Calculated properties

Q: What does r2SCAN molecular dynamics give for the recoil ejection of Hf from the surface of initially bare m-HfO2(-111) in which O has been exchanged for S, 0.8 per nm² (kick along the outward normal to the Hf atom, which has 5 Hf-O and 1 Hf-S bonds to the surface and lies 1.13 Å below the highest atom, 1.31 nm² cell at 0 K, one trajectory after a recoil of 17.93 eV, the departing fragment being the kicked atoms with any ligands that hung on them, less any that have broken away)?
A: The force pulling the departing fragment back (at 13.46 fs) is 5.42 eV/Å, the force pulling the departing fragment back (at 24.7 fs) is 5.07 eV/Å, the force pulling the departing fragment back (at 39.48 fs) is 4.76 eV/Å, the force pulling the departing fragment back (at 53.08 fs) is 4.27 eV/Å, the force pulling the departing fragment back (at 70.91 fs) is 7.35 eV/Å and the force pulling the departing fragment back (at 94.83 fs) is 3.71 eV/Å.

Q: What does r2SCAN molecular dynamics give for the recoil ejection of Ga(OH2) from the surface of HCl-dosed clean amorphous InGaZnO4, 12.0 HCl/nm² (20.41 eV recoil of Ga(OH2) as a whole along the outward surface normal, 4 Ga-O bonds to the surface, Ga 6.90 Å below the highest atom, 1.16 nm² cell, 0 K, single trajectory, departing fragment = kicked atoms plus any ligands still attached, minus any atoms that broke away) (remark: may be off, as the trajectory didn't conserve energy well; a learned potential made the glass)?
A: The force pulling the departing fragment back (at 194.66 fs) is 0.59 eV/Å, the force pulling the departing fragment back (at 209.63 fs) is 2.85 eV/Å, the force pulling the departing fragment back (at 227.03 fs) is -0.08 eV/Å, the force pulling the departing fragment back (at 244.05 fs) is 1.09 eV/Å and the force pulling the departing fragment back (at 261.06 fs) is 1.68 eV/Å.

Task: estimate the r2SCAN molecular dynamics result for the recoil ejection of MoH from the surface of initially clean Mo(110) with 4.8 H atoms added per nm² (single trajectory, E_recoil = 7.958 eV, whole-group kick of MoH (shared ligands counted) outward along the normal, 10 Mo-Mo + 1 Mo-H + 2 H-Mo anchoring bonds, Mo depth 1.10 Å below the highest atom, 0.84 nm² cell at 0 K, departing fragment = kicked atoms + attached ligands − anything broken off).
Answer: force pulling the departing fragment back (at 150.39 fs) 0.94 eV/Å and force pulling the departing fragment back (at 198.79 fs) 0.54 eV/Å